r²SCAN+SOC gives Cs2MgBr4 (space group I4/mmm) (remark: doubtful: it includes the strain energy of another functional's geometry) a ΔE_f of -2.03 eV per atom.
vdW-DF-C09 gives Ag3Cu (space group P4/nmm) (remark: doubtful: it includes the strain energy of another functional's geometry) a ΔE_f of 0.04 eV per atom.
r²SCAN+D3(BJ) gives a 2D sheet of WMo2SnS8 (space group Pm) (1-layer) a ΔE_f of -0.65 eV per atom.
r²SCAN predicts that Sc4PdIn3 (space group P4/mmm) has a ΔE_f of -0.65 eV per atom.
r²SCAN+SOC gives Ti4Ru5Si (space group P4/mmm) (remark: doubtful: it includes the strain energy of another functional's geometry) a ΔE_f of -0.83 eV per atom.
HSE gives thallium aluminum molybdate (TlAlMo2O8) (space group P-3m1) (remark: doubtful: it includes the strain energy of another functional's geometry) a ΔE_f of -2.14 eV per atom.
PET-OMAD-S (machine-learned potential) predicts that ScHf2Zr3N6 (space group C2/m) has a ΔE_f of -2.02 eV per atom.
vdW-DF2 predicts that RuCo3Ni2Cu2 (space group P-1) (remark: doubtful: it includes the strain energy of another functional's geometry) has a ΔE_f of 0.19 eV per atom.